## hexagonal GaBNAs [P-6m2, No. 187], at 0.5 GPa
r2SCAN+D3(BJ) results
atomic volume: 17.1 Å3/atom